- Ge2MoSiO6, sheet: DFT (PBE) largest spin moment on one atom 1.362 μB
- AuCu3-type Ga3Lu: SCAN (remark: doubtful) density of states within about 0.4 eV of the Fermi level 0.304 states/eV per atom
- SSb2Te2 in R3m: PBE+D3(BJ) energy of formation -0.17 eV/atom
- FeNi3 in I4/mmm, Mo_Fe, 1 in 8: DFT (PBEsol) spin polarisation near the Fermi level -40.38 %